With DFT (r2SCAN), we obtain for zinc vacancies in indium gallium zinc oxide (ZnInGaO$_{4}$) (R3m) (ordered model, q = -2) (remark: a lower structure may have been missed; this charge state may not be the stable one) a distance of the nearest oxygen neighbor from the vacancy center of 2.06 Å, a distance of the 2nd to 4th closest O atoms from the vacancy site of 2.22 Å and a distance from the vacancy site to the 5th closest O atom of 2.58 Å.